Computed values

DFT-r2SCAN gives SnGe5N8 (No. 166) (under biaxial strain of -2.4% in the (11-20) plane) a mean atomic volume of 10.1 Å^3/atom. DFT-r2SCAN gives Ag2Ta8O21 (No. 12) (remark: doubtful) a mh* (harmonic average over directions) of 2.897 m_0. DFT (LDA) predicts that HfSe2 (No. 194) (under 2 GPa) has an average DOS within approximately ±0.2 eV of the Fermi level of 0.236 states/eV per atom and a H − H(1T) of 175.8 meV per atom. DFT-PBEsol predicts that kesterite-type Cu2ZnSnS4 has a unit-cell edge length a of 5.376 Å, a unit cell dimension c of 10.76 Å, a ρ of 4.692 g/cc, a ⟨dNN⟩ of 2.302 Å, a shortest Sn–neighbor distance in the first coordination shell of 2.443 Å and a maximum distance from Sn to its first-shell neighbors of 2.443 Å. Experiment gives it a = 5.435 Å (tetragonal) and a density of 4.49 g/cm³ (tetragonal, directly measured density). DFT-r2SCAN gives SnSi2 (No. 119) (under biaxial strain of -0.8% in the (110) plane) a minimum optical phonon frequency ω_min at the Γ point (imaginary modes negative) of 68.45 cm-1. PET-OMat-S (machine-learned potential) predicts that MgZnO2 (No. 166) (under biaxial strain of +0.75% in the (0001) plane) has a ΔE vs. the undeformed cell of 1.149 meV per atom and an average in-plane stress (σxx + σyy)/2 (tensile > 0) of 2.446 GPa. DFT-PBE predicts that a nanosheet of WO2 has an E_vac − E_VBM of 6.39 eV. vdW-DF-cx gives KLaRu2O6 (No. 123) an average DOS within approximately ±0.2 eV of the Fermi level of 0.732 states/eV per atom. PET-OMAD-S (machine-learned potential) predicts that Ge5SiN8 (No. 6) ([010] axis strained uniaxially by +1.5%) has a mean atomic volume of 12.1 Å^3/atom. DFT-PBEsol predicts that Al4WC5 (R-3m) (on the lattice of Zr4WC5) has an average DOS within approximately ±0.2 eV of the Fermi level of 0.494 states/eV per atom. DFT-PBEsol gives Ti2AlAs3 (No. 187) a ρ of 5.533 g/cc, a ⟨dNN⟩ of 2.581 Å, a unit-cell edge length a of 3.565 Å, a unit cell dimension c of 9.475 Å and an average distance from the Ti site to its 6 nearest neighbors of 2.579 Å. PET-OMAD-S (machine-learned potential) gives AuAlTe2 (R-3m) (remark: without LO-TO splitting) a highest Γ-point phonon frequency of 223 cm-1. revPBE+D3(BJ) gives Bi2TeSe (P3m1) (+0.75% biaxial strain in the (0001) plane) a ΔE vs. the undeformed cell of 0.755 meV per atom and an average in-plane stress (σxx + σyy)/2 (tensile > 0) of 0.530 GPa. DFT-PBEsol gives a nanosheet of MnBi2Te4 (biaxial in-plane strain ε = +3%) an E_vac − E_VBM of 4.93 eV. DFT-PBEsol predicts that AlSb (Pa-3) (remark: doubtful: the gap is so narrow that the bands may be crossed or inverted) has a calculated direct band gap of 0.021 eV. Experiment gives AlSb (F-43m) a smallest direct gap of 2.3 eV (300 K). DFT-PBE predicts that Mg6S3Te2Se (No. 157) has a mean atomic volume of 27.1 Å^3/atom.